Computed values

formula; symmetry; system; theory; result
Ba3FeSn2O9; P-3m1; neutral O interstitial, 30-atom cell; SOGGA; "density of states N(E) averaged over approximately EF ± 0.4 eV 0.100 states/eV per atom; spin polarisation near the Fermi level 2.73 %; total spin moment per cell 7.999 μ_B; maximum local spin moment 3.135 μ_B"
orthorhombic IrSi; -; (010)-oriented surface, 4.9 Å slab; hybrid DFT (HSE06); computed electronic band gap 0.00 eV